- 3C-carborundum, yttrium substitutional on silicon, charge state -1, free-carrier scattering neglected: r²SCAN + T-matrix and Boltzmann transport (remark: this method missed its lab check on dopants that give free carriers; the defect's scattering is probably a little low; may not be converged in the phonon mesh; rough, as it's largely extrapolated to long waves) lattice thermal conductivity at 300 K (1e21 defects/cm³) 70.1 W/(m K)